Relaxed structures from a DFT study of these cases:
- bis(ethylcyclopentadienyl)manganese adsorbed on bare Cu(111)
- the reaction Mn(EtCp)2 → Mn(EtCp)* + EtCp* (Mn(EtCp)2 = bis(ethylcyclopentadienyl)manganese) on bare Cu(111)
- the reaction Mn(EtCp)2 → C14H17Mn* + H* (by C-H scission; Mn(EtCp)2 = bis(ethylcyclopentadienyl)manganese) on bare Cu(111)

They can include metastable forms and reference structures, such as a clean host or a free molecule. Learned potentials proposed many of the starting structures, and made any amorphous part.

A slab (Cu64), relaxed in r2SCAN+rVV10 with the first 32 atoms held:
64
Lattice="10.07 0 0 -5.035 8.7209 0 0 0 30" pbc="T T F"
Cu 0 1.454 6
Cu 2.518 1.454 6
Cu 5.035 1.454 6
Cu 7.553 1.454 6
Cu -1.259 3.634 6
Cu 1.259 3.634 6
Cu 3.776 3.634 6
Cu 6.294 3.634 6
Cu -2.517 5.814 6
Cu 0 5.814 6
Cu 2.517 5.814 6
Cu 5.035 5.814 6
Cu -3.776 7.994 6
Cu -1.259 7.994 6
Cu 1.259 7.994 6
Cu 3.776 7.994 6
Cu 1.259 0.727 8.056
Cu 3.776 0.727 8.056
Cu 6.294 0.727 8.056
Cu 8.811 0.727 8.056
Cu 0 2.907 8.056
Cu 2.517 2.907 8.056
Cu 5.035 2.907 8.056
Cu 7.552 2.907 8.056
Cu -1.259 5.087 8.056
Cu 1.259 5.087 8.056
Cu 3.776 5.087 8.056
Cu 6.294 5.087 8.056
Cu -2.518 7.267 8.056
Cu 0 7.267 8.056
Cu 2.518 7.267 8.056
Cu 5.035 7.267 8.056
Cu 2.51 0.004 10.1
Cu 5.027 0.004 10.1
Cu 7.545 0.004 10.101
Cu 10.061 0.005 10.1
Cu 1.251 2.185 10.1
Cu 3.768 2.185 10.1
Cu 6.285 2.185 10.1
Cu 8.803 2.184 10.101
Cu -0.007 4.364 10.101
Cu 2.509 4.365 10.1
Cu 5.027 4.366 10.1
Cu 7.544 4.366 10.101
Cu -1.267 6.546 10.1
Cu 1.252 6.545 10.101
Cu 3.768 6.545 10.1
Cu 6.286 6.545 10.099
Cu -0.01 1.459 12.137
Cu 2.508 1.458 12.137
Cu 5.026 1.458 12.135
Cu 7.543 1.458 12.139
Cu -1.268 3.639 12.139
Cu 1.25 3.639 12.138
Cu 3.767 3.639 12.137
Cu 6.284 3.639 12.137
Cu -2.527 5.82 12.136
Cu -0.009 5.819 12.138
Cu 2.509 5.82 12.136
Cu 5.026 5.819 12.134
Cu -3.786 7.999 12.137
Cu -1.268 7.999 12.135
Cu 1.25 7.999 12.137
Cu 3.766 7.999 12.136

A slab (C14Cu64H18Mn, net moment 4.9 μB), relaxed in r2SCAN+rVV10 with the first 32 atoms held:
97
Lattice="10.07 0 0 -5.035 8.7209 0 0 0 30" pbc="T T F"
Cu 0 1.454 6
Cu 2.518 1.454 6
Cu 5.035 1.454 6
Cu 7.552 1.454 6
Cu -1.259 3.634 6
Cu 1.259 3.634 6
Cu 3.776 3.634 6
Cu 6.294 3.634 6
Cu -2.518 5.814 6
Cu 0 5.814 6
Cu 2.518 5.814 6
Cu 5.035 5.814 6
Cu -3.776 7.994 6
Cu -1.259 7.994 6
Cu 1.259 7.994 6
Cu 3.776 7.994 6
Cu 1.259 0.727 8.056
Cu 3.776 0.727 8.056
Cu 6.294 0.727 8.056
Cu 8.811 0.727 8.056
Cu 0 2.907 8.056
Cu 2.518 2.907 8.056
Cu 5.035 2.907 8.056
Cu 7.552 2.907 8.056
Cu -1.259 5.087 8.056
Cu 1.259 5.087 8.056
Cu 3.776 5.087 8.056
Cu 6.294 5.087 8.056
Cu -2.518 7.267 8.056
Cu 0 7.267 8.056
Cu 2.518 7.267 8.056
Cu 5.035 7.267 8.056
Cu -0.004 0.006 10.091
Cu 2.507 0.004 10.094
Cu 5.026 0.003 10.1
Cu 7.544 0.004 10.098
Cu 1.252 2.186 10.103
Cu 3.767 2.18 10.094
Cu 6.286 2.184 10.101
Cu 8.804 2.184 10.099
Cu -0.004 4.366 10.109
Cu 2.508 4.372 10.117
Cu 5.03 4.364 10.093
Cu 7.543 4.366 10.099
Cu -1.27 6.549 10.095
Cu 1.257 6.537 10.122
Cu 3.758 6.54 10.115
Cu -3.783 6.551 10.091
Cu -0.009 1.457 12.142
Cu 2.51 1.452 12.136
Cu 5.027 1.456 12.149
Cu 7.545 1.461 12.143
Cu -1.278 3.636 12.133
Cu 1.245 3.625 12.145
Cu 3.791 3.618 12.109
Cu 6.288 3.637 12.145
Cu -2.536 5.823 12.139
Cu -0.048 5.829 12.127
Cu 5.046 5.818 12.111
Cu -3.786 8.002 12.144
Cu -1.28 8.008 12.136
Cu 1.245 8.014 12.126
Cu 3.781 8.017 12.118
Cu 2.513 5.813 12.206
H 3.615 5.601 14.443
C 2.539 5.529 14.539
H -1.286 3.727 14.594
H 1.907 7.675 14.629
C 1.646 6.627 14.711
H 2.239 3.335 14.869
C 1.821 4.332 14.863
H 0.325 1.876 15.014
C 0.388 6.107 15.115
C 0.489 4.684 15.216
H -3.29 6.677 15.18
H -0.514 6.682 15.276
H 4.499 7.561 15.445
C -0.648 3.753 15.496
H 5.697 5.326 15.469
C -0.231 2.331 15.84
C 6.117 6.228 15.924
H 8.961 1.707 16.017
H -1.285 4.173 16.282
C 5.035 7.215 16.34
H 0.399 2.299 16.734
H -4.565 8.117 16.748
H -3.352 5.918 16.783
Mn 1.856 5.622 16.859
C 4.062 6.685 17.353
H 4.662 4.554 17.612
H 2.784 8.463 17.76
C 4.003 5.368 17.876
C 3.012 7.424 17.956
C 2.927 5.293 18.805
C 2.312 6.577 18.856
H 2.666 4.437 19.412
H 1.493 6.865 19.5

A slab (C14Cu64H18Mn, net moment 1.2 μB), relaxed in r2SCAN+rVV10 with the first 32 atoms held:
97
Lattice="10.07 0 0 -5.035 8.7209 0 0 0 30" pbc="T T F"
Cu 0 1.454 6
Cu 2.518 1.454 6
Cu 5.035 1.454 6
Cu 7.552 1.454 6
Cu -1.259 3.634 6
Cu 1.259 3.634 6
Cu 3.776 3.634 6
Cu 6.294 3.634 6
Cu -2.518 5.814 6
Cu 0 5.814 6
Cu 2.518 5.814 6
Cu 5.035 5.814 6
Cu -3.776 7.994 6
Cu -1.259 7.994 6
Cu 1.259 7.994 6
Cu 3.776 7.994 6
Cu 1.259 0.727 8.056
Cu 3.776 0.727 8.056
Cu 6.294 0.727 8.056
Cu 8.811 0.727 8.056
Cu 0 2.907 8.056
Cu 2.518 2.907 8.056
Cu 5.035 2.907 8.056
Cu 7.552 2.907 8.056
Cu -1.259 5.087 8.056
Cu 1.259 5.087 8.056
Cu 3.776 5.087 8.056
Cu 6.294 5.087 8.056
Cu -2.518 7.267 8.056
Cu 0 7.267 8.056
Cu 2.518 7.267 8.056
Cu 5.035 7.267 8.056
Cu 2.509 0.002 10.099
Cu 5.025 0.003 10.098
Cu 7.544 0.006 10.104
Cu 10.062 0.004 10.102
Cu 1.249 2.184 10.105
Cu 3.767 2.186 10.108
Cu 6.287 2.184 10.1
Cu 8.802 2.184 10.103
Cu -0.008 4.365 10.104
Cu 2.51 4.361 10.109
Cu 5.026 4.364 10.103
Cu 7.545 4.368 10.097
Cu -3.779 6.548 10.094
Cu -1.271 6.548 10.095
Cu 1.246 6.547 10.095
Cu 3.769 6.548 10.096
Cu 2.505 1.448 12.134
Cu -0.017 1.454 12.143
Cu 5.031 1.451 12.133
Cu 7.542 1.458 12.148
Cu -1.276 3.639 12.141
Cu 1.234 3.632 12.141
Cu 3.78 3.636 12.149
Cu 6.294 3.638 12.133
Cu -2.528 5.821 12.144
Cu -0.023 5.828 12.126
Cu 2.504 5.835 12.107
Cu 5.036 5.831 12.117
Cu -3.786 8 12.145
Cu -1.27 7.999 12.143
Cu 1.246 8.003 12.145
Cu 3.766 8.003 12.147
H 2.229 5.64 14.424
H 4.755 1.06 14.74
H 4.684 4.528 14.742
C 2.437 4.621 14.733
C 3.738 4.026 14.892
H 6.382 2.894 15.076
C 1.464 3.631 15.102
H 0.39 3.754 15.083
C 3.568 2.687 15.352
H 3.958 6.999 15.368
C 2.176 2.456 15.484
C 4.656 1.703 15.631
H 3.486 8.682 15.55
H 1.731 1.533 15.83
C 6.007 2.334 15.937
C 3.669 7.757 16.1
H 6.746 1.565 16.167
H 1.565 7.292 16.219
H 4.34 1.041 16.443
Mn 2.677 4.165 16.691
H 5.941 3.017 16.788
H 4.523 7.923 16.761
C 2.432 7.335 16.886
C 2.569 6.017 17.592
H 2.198 8.107 17.63
H 4.786 5.709 17.779
H 0.44 5.394 17.919
C 3.784 5.365 17.992
C 1.492 5.197 18.07
C 2.04 4.076 18.748
C 3.449 4.177 18.699
H 4.148 3.451 19.087
H 1.48 3.256 19.173

A slab (C14Cu64H18Mn, net moment 4.9 μB), relaxed in r2SCAN+rVV10 with the first 32 atoms held:
97
Lattice="10.07 0 0 -5.035 8.7209 0 0 0 30" pbc="T T F"
Cu 0 1.454 6
Cu 2.518 1.454 6
Cu 5.035 1.454 6
Cu 7.552 1.454 6
Cu -1.259 3.634 6
Cu 1.259 3.634 6
Cu 3.776 3.634 6
Cu 6.294 3.634 6
Cu -2.518 5.814 6
Cu 0 5.814 6
Cu 2.518 5.814 6
Cu 5.035 5.814 6
Cu -3.776 7.994 6
Cu -1.259 7.994 6
Cu 1.259 7.994 6
Cu 3.776 7.994 6
Cu 1.259 0.727 8.056
Cu 3.776 0.727 8.056
Cu 6.294 0.727 8.056
Cu 8.811 0.727 8.056
Cu 0 2.907 8.056
Cu 2.518 2.907 8.056
Cu 5.035 2.907 8.056
Cu 7.552 2.907 8.056
Cu -1.259 5.087 8.056
Cu 1.259 5.087 8.056
Cu 3.776 5.087 8.056
Cu 6.294 5.087 8.056
Cu -2.518 7.267 8.056
Cu 0 7.267 8.056
Cu 2.518 7.267 8.056
Cu 5.035 7.267 8.056
Cu 2.506 0.002 10.091
Cu 5.024 0.007 10.095
Cu 7.548 0.005 10.092
Cu 10.065 0.003 10.093
Cu 1.252 2.192 10.113
Cu 3.769 2.181 10.096
Cu 6.284 2.185 10.101
Cu 8.801 2.183 10.095
Cu 0 4.367 10.14
Cu 2.504 4.359 10.107
Cu 5.03 4.368 10.093
Cu 7.542 4.366 10.096
Cu -1.259 6.539 10.115
Cu 1.241 6.543 10.107
Cu 3.77 6.546 10.094
Cu 6.287 6.546 10.096
Cu -0.017 1.447 12.12
Cu 2.516 1.444 12.131
Cu 5.025 1.459 12.149
Cu 7.536 1.456 12.14
Cu -1.298 3.624 12.123
Cu 3.792 3.63 12.116
Cu 6.28 3.637 12.144
Cu -2.542 5.82 12.132
Cu 2.524 5.832 12.101
Cu 5.027 5.82 12.141
Cu -3.786 7.998 12.139
Cu -1.273 8.01 12.13
Cu 1.249 8.026 12.115
Cu 3.767 8.003 12.136
Cu 1.27 3.617 12.196
Cu -0.021 5.825 12.195
H 1.945 6.049 14.337
H -0.457 1.396 14.493
C 1.173 5.3 14.479
H 2.368 3.42 14.673
C 1.401 3.903 14.691
C -0.195 5.57 14.761
H -0.666 6.543 14.752
H 1.957 1.129 15.01
C 0.182 3.311 15.134
C -0.802 4.343 15.168
H 5.242 6.537 15.157
H 4.129 5.186 15.269
C -0.045 1.858 15.41
H -1.853 4.199 15.382
C 1.214 1.102 15.813
H 3.028 7.436 15.758
C 4.613 5.975 15.851
H 0.989 0.052 16.004
H -0.831 1.744 16.164
C 3.593 6.887 16.521
H 5.263 5.496 16.587
H 1.668 1.527 16.713
Mn 0.691 4.808 16.835
H 4.124 7.66 17.091
C 2.644 6.189 17.451
H 3.574 4.189 17.772
H 1.066 7.73 17.759
C 2.777 4.885 17.991
C 1.451 6.745 17.984
C 1.681 4.638 18.864
C 0.857 5.799 18.862
H 1.525 3.746 19.454
H -0.036 5.947 19.452

A slab (C14Cu64H18Mn, net moment 1.2 μB), relaxed in r2SCAN+rVV10 with the first 32 atoms held:
97
Lattice="10.07 0 0 -5.035 8.7209 0 0 0 30" pbc="T T F"
Cu 0 1.454 6
Cu 2.518 1.454 6
Cu 5.035 1.454 6
Cu 7.552 1.454 6
Cu -1.259 3.634 6
Cu 1.259 3.634 6
Cu 3.776 3.634 6
Cu 6.294 3.634 6
Cu -2.518 5.814 6
Cu 0 5.814 6
Cu 2.518 5.814 6
Cu 5.035 5.814 6
Cu -3.776 7.994 6
Cu -1.259 7.994 6
Cu 1.259 7.994 6
Cu 3.776 7.994 6
Cu 1.259 0.727 8.056
Cu 3.776 0.727 8.056
Cu 6.294 0.727 8.056
Cu 8.811 0.727 8.056
Cu 0 2.907 8.056
Cu 2.518 2.907 8.056
Cu 5.035 2.907 8.056
Cu 7.552 2.907 8.056
Cu -1.259 5.087 8.056
Cu 1.259 5.087 8.056
Cu 3.776 5.087 8.056
Cu 6.294 5.087 8.056
Cu -2.518 7.267 8.056
Cu 0 7.267 8.056
Cu 2.518 7.267 8.056
Cu 5.035 7.267 8.056
Cu 2.508 0.004 10.103
Cu 5.025 0.002 10.099
Cu 7.544 0.004 10.105
Cu 10.063 0.003 10.099
Cu 1.252 2.186 10.099
Cu 3.765 2.185 10.101
Cu 6.286 2.184 10.115
Cu 8.801 2.182 10.101
Cu -0.002 4.368 10.092
Cu 2.509 4.366 10.1
Cu 5.027 4.364 10.107
Cu 7.541 4.365 10.1
Cu -1.264 6.546 10.098
Cu 1.252 6.543 10.098
Cu 3.766 6.544 10.097
Cu 6.284 6.548 10.099
Cu 5.005 1.447 12.13
Cu -0.002 1.457 12.131
Cu 2.502 1.458 12.146
Cu 7.546 1.45 12.149
Cu -1.25 3.648 12.102
Cu 1.251 3.64 12.146
Cu 3.758 3.64 12.138
Cu 6.279 3.644 12.146
Cu -2.526 5.832 12.127
Cu -0.009 5.82 12.143
Cu 2.508 5.818 12.143
Cu 5.022 5.826 12.138
Cu -3.788 8 12.148
Cu -1.274 7.996 12.145
Cu 1.244 7.99 12.129
Cu 3.77 7.994 12.137
H 7.526 4.103 14.491
H 8.496 1.576 14.724
H 1.059 7.79 14.661
C 6.963 3.226 14.784
C 7.473 1.881 14.898
H 3.511 7.93 15.002
C 5.582 3.193 15.171
H 4.905 4.036 15.183
C 6.411 1.036 15.342
H -0.342 3.781 15.354
C 5.262 1.848 15.506
H 0.571 5.26 15.61
C 1.448 8.283 15.57
H 4.301 1.497 15.857
C 2.846 7.755 15.853
H 2.823 6.677 16.025
C 0.04 4.456 16.123
H -1.73 5.662 16.385
H 0.756 8.01 16.374
Mn 6.857 2.654 16.726
H 0.768 3.902 16.72
H 3.282 8.24 16.731
C -1.083 5.017 16.989
H -0.632 2.143 17.727
C -1.93 3.977 17.663
H -0.65 5.666 17.761
C 8.506 2.625 17.983
H 6.239 5.082 18.086
C 6.821 4.176 18.186
C 7.423 2.022 18.689
C 6.392 2.98 18.813
H 7.379 0.998 19.032
H 5.418 2.808 19.249

A slab (C14Cu64H18Mn, net moment 1.2 μB), relaxed in r2SCAN+rVV10 with the first 32 atoms held:
97
Lattice="10.07 0 0 -5.035 8.7209 0 0 0 30" pbc="T T F"
Cu 0 1.454 6
Cu 2.518 1.454 6
Cu 5.035 1.454 6
Cu 7.552 1.454 6
Cu -1.259 3.634 6
Cu 1.259 3.634 6
Cu 3.776 3.634 6
Cu 6.294 3.634 6
Cu -2.518 5.814 6
Cu 0 5.814 6
Cu 2.518 5.814 6
Cu 5.035 5.814 6
Cu -3.776 7.994 6
Cu -1.259 7.994 6
Cu 1.259 7.994 6
Cu 3.776 7.994 6
Cu 1.259 0.727 8.056
Cu 3.776 0.727 8.056
Cu 6.294 0.727 8.056
Cu 8.811 0.727 8.056
Cu 0 2.907 8.056
Cu 2.518 2.907 8.056
Cu 5.035 2.907 8.056
Cu 7.552 2.907 8.056
Cu -1.259 5.087 8.056
Cu 1.259 5.087 8.056
Cu 3.776 5.087 8.056
Cu 6.294 5.087 8.056
Cu -2.518 7.267 8.056
Cu 0 7.267 8.056
Cu 2.518 7.267 8.056
Cu 5.035 7.267 8.056
Cu 2.511 0.004 10.097
Cu 5.029 0.007 10.099
Cu 7.543 0.004 10.101
Cu 10.06 0.007 10.113
Cu 1.247 2.184 10.106
Cu 3.772 2.188 10.096
Cu 6.283 2.188 10.096
Cu 8.805 2.184 10.106
Cu -0.009 4.368 10.097
Cu 2.513 4.367 10.097
Cu 5.027 4.365 10.101
Cu 7.54 4.365 10.096
Cu -1.267 6.544 10.101
Cu 1.25 6.545 10.104
Cu 3.768 6.544 10.102
Cu 6.285 6.542 10.099
Cu 2.522 1.462 12.116
Cu 5.026 1.461 12.144
Cu 7.527 1.462 12.125
Cu 3.767 3.641 12.144
Cu 6.283 3.641 12.145
Cu -1.275 3.653 12.127
Cu 1.253 3.654 12.123
Cu -2.526 5.817 12.142
Cu -0.01 5.82 12.148
Cu 2.506 5.819 12.147
Cu 5.024 5.816 12.141
Cu -3.777 7.988 12.123
Cu -1.26 7.997 12.133
Cu 1.245 7.998 12.144
Cu 3.755 7.989 12.139
Cu -0.015 1.461 12.156
H -0.156 2.386 14.455
H 2.264 1.182 14.717
C 0.02 1.359 14.754
H -2.865 6.403 14.768
C 1.303 0.722 14.905
H -1.145 8.18 14.963
H 8.022 0.567 15.145
C 9.091 0.408 15.154
H 1.661 3.674 15.33
C -3.943 8.11 15.367
C 4.728 7.931 15.523
H 1.331 5.383 15.572
C -2.891 7.083 15.636
H 4.256 7.026 15.88
C -1.499 7.655 15.856
C 1.469 4.433 16.093
H -0.783 6.858 16.063
H -0.654 4.112 16.306
H -3.2 6.469 16.488
Mn 0.295 0.907 16.713
H 2.366 4.517 16.71
H -1.487 8.36 16.692
C 0.244 4.089 16.933
C 0.319 2.759 17.625
H 2.517 2.309 17.749
H 0.099 4.869 17.692
C 1.501 2.026 17.982
H 8.236 2.278 18.014
C -0.794 2.011 18.133
C 1.106 0.856 18.694
C -0.304 0.852 18.787
H 1.766 0.086 19.064
H 9.164 0.072 19.228

A slab (C14Cu64H18Mn, net moment 1.4 μB), relaxed in r2SCAN+rVV10 with the first 32 atoms held:
97
Lattice="10.07 0 0 -5.035 8.7209 0 0 0 30" pbc="T T F"
Cu 0 1.454 6
Cu 2.518 1.454 6
Cu 5.035 1.454 6
Cu 7.552 1.454 6
Cu -1.259 3.634 6
Cu 1.259 3.634 6
Cu 3.776 3.634 6
Cu 6.294 3.634 6
Cu -2.518 5.814 6
Cu 0 5.814 6
Cu 2.518 5.814 6
Cu 5.035 5.814 6
Cu -3.776 7.994 6
Cu -1.259 7.994 6
Cu 1.259 7.994 6
Cu 3.776 7.994 6
Cu 1.259 0.727 8.056
Cu 3.776 0.727 8.056
Cu 6.294 0.727 8.056
Cu 8.811 0.727 8.056
Cu 0 2.907 8.056
Cu 2.518 2.907 8.056
Cu 5.035 2.907 8.056
Cu 7.552 2.907 8.056
Cu -1.259 5.087 8.056
Cu 1.259 5.087 8.056
Cu 3.776 5.087 8.056
Cu 6.294 5.087 8.056
Cu -2.518 7.267 8.056
Cu 0 7.267 8.056
Cu 2.518 7.267 8.056
Cu 5.035 7.267 8.056
Cu 2.511 0.006 10.099
Cu 5.028 0.006 10.102
Cu 7.543 0.005 10.103
Cu 10.059 0.005 10.097
Cu 1.251 2.186 10.1
Cu 3.769 2.187 10.103
Cu 6.284 2.184 10.102
Cu 8.801 2.184 10.098
Cu -0.008 4.366 10.102
Cu 2.51 4.366 10.104
Cu 5.026 4.365 10.103
Cu 7.543 4.364 10.098
Cu -1.266 6.546 10.098
Cu 1.252 6.546 10.103
Cu 3.767 6.545 10.102
Cu 6.283 6.544 10.096
Cu -0.011 1.46 12.13
Cu 2.508 1.461 12.137
Cu 5.024 1.459 12.146
Cu 7.541 1.46 12.142
Cu -1.271 3.637 12.134
Cu 1.25 3.64 12.14
Cu 3.767 3.641 12.148
Cu 6.282 3.638 12.139
Cu -2.528 5.822 12.127
Cu -0.01 5.822 12.138
Cu 2.508 5.821 12.146
Cu 5.023 5.82 12.142
Cu -3.787 7.997 12.124
Cu -1.268 8 12.138
Cu 1.247 8.001 12.146
Cu 3.765 7.999 12.14
H 1.238 0.065 14.556
H -2.923 5.164 14.566
H -0.262 5.668 14.721
H 8.953 0.526 14.906
H 3.863 0.079 15.045
H -0.414 3.181 15.103
H 1.249 3.765 15.173
H 4.037 7.537 15.307
C 1.69 0.122 15.54
C -2.823 5.251 15.643
C 0.278 3.809 15.673
C -0.231 5.252 15.737
C 3.749 8.516 15.702
C 3.086 0.107 15.798
H 2.676 8.499 15.9
C -1.594 5.333 16.342
H 5.123 5.331 16.32
H 0.468 5.869 16.309
C 6.173 5.364 16.568
H 0.386 3.381 16.673
Mn -2.773 7.12 16.708
C 0.987 0.142 16.769
C 9.572 0.149 16.956
C 3.266 0.123 17.215
H 9.277 1.149 17.298
H 4.211 0.136 17.739
C -1.904 5.506 17.722
C 1.963 0.133 17.813
H 4.28 8.188 17.775
C 6.741 5.519 17.872
H -1.177 5.621 18.514
H 6.198 5.613 18.801
H 1.746 0.138 18.871

A slab (C14Cu64H18Mn), relaxed in r2SCAN+rVV10 with the first 32 atoms held:
97
Lattice="10.07 0 0 -5.035 8.7209 0 0 0 30" pbc="T T F"
Cu 0 1.454 6
Cu 2.518 1.454 6
Cu 5.035 1.454 6
Cu 7.552 1.454 6
Cu -1.259 3.634 6
Cu 1.259 3.634 6
Cu 3.776 3.634 6
Cu 6.294 3.634 6
Cu -2.518 5.814 6
Cu 0 5.814 6
Cu 2.518 5.814 6
Cu 5.035 5.814 6
Cu -3.776 7.994 6
Cu -1.259 7.994 6
Cu 1.259 7.994 6
Cu 3.776 7.994 6
Cu 1.259 0.727 8.056
Cu 3.776 0.727 8.056
Cu 6.294 0.727 8.056
Cu 8.811 0.727 8.056
Cu 0 2.907 8.056
Cu 2.518 2.907 8.056
Cu 5.035 2.907 8.056
Cu 7.552 2.907 8.056
Cu -1.259 5.087 8.056
Cu 1.259 5.087 8.056
Cu 3.776 5.087 8.056
Cu 6.294 5.087 8.056
Cu -2.518 7.267 8.056
Cu 0 7.267 8.056
Cu 2.518 7.267 8.056
Cu 5.035 7.267 8.056
Cu -0.007 0.031 10.14
Cu 2.505 0.003 10.091
Cu 5.029 0.009 10.086
Cu 7.548 0.02 10.114
Cu -1.25 2.17 10.142
Cu 1.215 2.172 10.147
Cu 3.766 2.182 10.088
Cu 6.323 2.173 10.132
Cu 2.504 4.35 10.098
Cu 0.003 4.361 10.093
Cu 5.025 4.36 10.084
Cu 7.534 4.366 10.078
Cu -1.267 6.543 10.087
Cu 1.256 6.549 10.086
Cu 3.769 6.547 10.089
Cu 6.278 6.548 10.086
Cu 2.51 1.45 12.099
Cu 5.039 1.461 12.117
Cu 3.773 3.638 12.119
Cu -1.292 3.712 12.051
Cu 6.267 3.655 12.124
Cu -2.538 5.842 12.124
Cu -0.002 5.836 12.117
Cu 2.501 5.804 12.113
Cu 5.027 5.808 12.127
Cu -3.782 7.981 12.127
Cu -1.261 7.994 12.111
Cu 1.239 8.003 12.106
Cu 3.77 7.958 12.106
Cu 1.254 3.639 12.165
Cu 7.584 1.473 12.291
Cu -0.001 1.435 12.49
H 0.905 2.318 13.807
C 8.638 1.676 14.026
H 3.035 1.162 14.111
H -0.982 3.922 14.144
H 3.462 7.573 14.18
H 1.062 8.269 14.638
C -1.162 2.981 14.659
H 2.769 3.998 14.663
C 2.434 1.176 15.018
C 8.514 0.761 15.14
H -3.347 7.797 15.116
C 3.16 8.026 15.14
Mn 0.366 1.663 15.234
H 4.926 2.837 15.191
H 1.456 6.69 15.322
C 1.678 7.758 15.387
C 1.746 0.062 15.552
C 2.966 3.636 15.683
H 4.95 4.521 15.701
C 2.295 2.316 15.876
C 4.481 3.552 15.889
H 3.763 7.518 15.902
C -1.172 2.864 16.056
C 8.643 1.5 16.348
H 2.526 4.372 16.363
H 1.37 8.123 16.371
C 1.179 0.499 16.776
H -1.003 3.66 16.765
H 4.728 3.233 16.905
C 1.517 1.876 16.974
H 8.594 1.07 17.339
H -4.459 8.617 17.437
H 1.207 2.49 17.807

A slab (C14Cu64H18Mn, net moment 4.6 μB), relaxed in r2SCAN+rVV10 with the first 32 atoms held:
97
Lattice="10.07 0 0 -5.035 8.7209 0 0 0 30" pbc="T T F"
Cu 0 1.454 6
Cu 2.518 1.454 6
Cu 5.035 1.454 6
Cu 7.552 1.454 6
Cu -1.259 3.634 6
Cu 1.259 3.634 6
Cu 3.776 3.634 6
Cu 6.294 3.634 6
Cu -2.518 5.814 6
Cu 0 5.814 6
Cu 2.518 5.814 6
Cu 5.035 5.814 6
Cu -3.776 7.994 6
Cu -1.259 7.994 6
Cu 1.259 7.994 6
Cu 3.776 7.994 6
Cu 1.259 0.727 8.056
Cu 3.776 0.727 8.056
Cu 6.294 0.727 8.056
Cu 8.811 0.727 8.056
Cu 0 2.907 8.056
Cu 2.518 2.907 8.056
Cu 5.035 2.907 8.056
Cu 7.552 2.907 8.056
Cu -1.259 5.087 8.056
Cu 1.259 5.087 8.056
Cu 3.776 5.087 8.056
Cu 6.294 5.087 8.056
Cu -2.518 7.267 8.056
Cu 0 7.267 8.056
Cu 2.518 7.267 8.056
Cu 5.035 7.267 8.056
Cu 2.517 0.001 10.092
Cu 10.058 0.001 10.092
Cu 1.253 2.187 10.082
Cu 3.786 2.173 10.119
Cu 8.791 2.178 10.112
Cu -0.004 4.365 10.08
Cu 2.51 4.364 10.082
Cu 5.033 4.355 10.088
Cu 7.54 4.364 10.1
Cu -1.267 6.548 10.097
Cu 6.287 6.545 10.066
Cu 1.25 6.566 10.119
Cu 3.764 6.551 10.086
Cu 5.043 0.01 10.156
Cu 7.531 0.012 10.159
Cu 6.29 2.17 10.154
Cu 0.022 1.467 12.111
Cu 2.482 1.46 12.113
Cu 1.25 3.639 12.13
Cu -1.246 3.667 12.109
Cu 3.748 3.657 12.114
Cu -0.019 5.795 12.115
Cu 2.51 5.791 12.114
Cu 5.005 5.806 12.107
Cu -3.785 8.009 12.136
Cu -1.308 7.976 12.146
Cu 3.81 7.972 12.146
Cu 4.986 1.482 12.228
Cu 7.6 1.496 12.217
Cu 6.282 3.686 12.155
Cu -2.528 5.822 12.151
Cu 1.245 7.947 12.243
Mn 6.163 6.533 14.192
C 7.57 0.947 14.342
C 5.264 1.27 14.398
C 6.54 1.923 14.359
C 1.906 8.375 14.361
C 0.503 8.579 14.385
H 8.617 1.138 14.54
H 6.691 2.985 14.515
H 2.413 7.439 14.554
H -0.24 7.814 14.575
H 3.137 1.364 14.665
H 3.936 2.921 14.722
H -1.284 4.372 14.852
C 4.037 1.874 15.03
C -1.147 4.363 15.939
H 3.823 5.743 15.937
H 4.598 8.32 16.049
H -0.1 4.126 16.137
C 4.835 6.103 16.059
C 5.244 7.457 16.112
H 6.006 4.214 16.174
C 5.995 5.293 16.168
H -0.845 6.486 16.176
C -2.939 6.138 16.299
C -3.413 7.478 16.25
H -2.797 8.363 16.324
H -1.754 3.555 16.354
C -1.523 5.711 16.545
C 4.099 1.782 16.559
H 4.198 0.744 16.884
H 3.197 2.2 17.012
H 4.959 2.328 16.951
H -1.361 5.674 17.63
